cubic Mg-Al compound MgAl₂ in Fd-3m was studied in r2SCAN, where its D_calc equals 2.36 g/cc, its decomposition energy (negative if stable) equals 2 meV/atom, its energy of cohesion equals 2.97 eV atom⁻¹ and its Fermi-level density of states equals 0.33 per eV per atom.
hexagonal hafnium zirconium sulfide Hf₂Zr₃S₃ in P-6m2 was studied in r2SCAN, where its average volume per atom equals 19.4 A^3/atom.
Within r2SCAN, tetragonal La-Y-Al compound La₂YAl in P4/mmm is found to have an average volume per atom of 29.8 A^3/atom.
hexagonal lanthanum rhodium boride LaRh₃B₂ in P6/mmm was studied in r2SCAN+rVV10, where its ω_p,max equals 7.28 eV and its ratio of the highest to the intermediate plasma energy ħω_p equals 2.1.
Within vdW-DF3-opt2, trigonal MoSeS in P3m1 is found to have a formation energy per atom of -0.58 eV atom⁻¹.
Within r2SCAN, orthorhombic TlHCO₂ in Cmcm is found to have a D_calc of 5.45 g/cc, a decomposition energy (negative if stable) of 123 meV/atom and an energy of cohesion of 4.47 eV atom⁻¹.
monoclinic nickel tantalum telluride Ni₂TaTe₂ in C2/m was studied in r2SCAN+rVV10, from the Fermi surface, where its direction-averaged plasma frequency equals 2.67 eV.
RbAgPb3 in I4mm was studied in r2SCAN, where its formation energy per atom equals -0.16 eV atom⁻¹.
monoclinic LaBeB₃O₇ in Pc was studied in PBEsol, where its calculated E_gap equals 4.61 eV.
Within HSE06, monoclinic Mg(SCN)₂ in C2/m is found to have a calculated minimum vertical gap between the valence and conduction bands of 5.55 eV.
Within a learned potential, quasi-harmonic to first order, on a structure that the potential relaxed and DFT didn't, cubic Ni-In compound NiIn in Pm-3m is found to have a direction-averaged linear CTE at 300 K (MLIP) of 16.3 ppm/°C, a MLIP-predicted mean CLTE, 300 K to 1000 K of 16.7 ppm/°C, a mean Grüneisen constant at 300 K using a machine-learned force field of 2.41, a (∂P/∂T)_V at 300 K from a machine-learned interatomic potential of 6.38 MPa/K, a MLIP-predicted coefficient of thermal expansion α_a at 300 K of 16.3 ppm/°C and an α_b (300 K, MLIP) of 16.3 ppm/°C.
Within r2SCAN+rVV10, hexagonal yttrium lead carbide Y₂PbC in P6₃/mmc is found to have an average volume per atom of 22.7 A^3/atom.
PaSc2Zr4Ir3 in P4/mbm was studied in r2SCAN, where its formation energy per atom equals -0.64 eV atom⁻¹.
orthorhombic ReO₂N in Cmcm was studied in r2SCAN, where its ε_∞ equals 6.13.
cubic cesium rhodium thallium hydride Cs₂RhTlH₆ in Fm-3m was studied in a calculation of effective masses (r2SCAN on HSE06's structure, without spin-orbit coupling), where its lowest hole effective mass in any crystal direction equals 6.33 m₀, its hole effective mass in the heaviest direction equals 6.33 m₀, its separation ΔE between the top valence band and the next lower band at the hole band edge equals 0.12 eV, its minimum CB to CB+1 separation ΔE_min around the CBM equals 0.00 eV, its minimum VB1–VB2 splitting over states near the VBM equals 0.00 eV and its splitting between the spin-up and spin-down conduction band minima equals 0.00 eV.
trigonal lanthanum gallium tungsten oxide LaGaWO₆ in P312 was studied in r2SCAN, where its formation energy per atom equals -2.71 eV atom⁻¹.